We ran GGA-PBEsol on hexagonal Ni2SbBr (P-6m2) (at 10 GPa) and found that its lattice constant a is 3.774 Å, its lattice constant c is 5.094 Å, its density is 8.434 g/cm³, its mean distance to the nearest neighbour is 2.521 Å and its mean distance from the Sb site to its 6 nearest neighbours is 2.518 Å.
We ran GGA-PBE on rhombohedral Cu2Ni3Co2 (R3m) (under biaxial strain of -2% in the (0001) plane) and found that its lattice constant a is 2.451 Å, its lattice constant c is 43.84 Å, its density is 9.197 g/cm³, its mean distance to the nearest neighbour is 2.451 Å, its shortest distance from Cu to its first shell of neighbours is 2.451 Å and its longest distance from Cu to its first shell of neighbours is 2.585 Å.